Q: What does HSE06 give for an In atom (bonded to 3 O at 2.03 to 2.18 Å and 1 In at 2.75 Å; 2.9 Å from the defect's centre; 1.1 Å into the amorphous InGaZnO4 from the interface) at an O vacancy with added H (charge +1; 1.3 Å into the amorphous SiO2 from the interface) in a stack of amorphous SiO2 on amorphous InGaZnO4 (remark: one small model of the interface; includes a wider rearrangement of the stack; atoms move off their sites; the passivant doesn't stay bonded at the defect; a lower structure may be missing)?
A: The intrinsic-atomic-orbital (IAO) charge of In (ground state) is 0.80 e.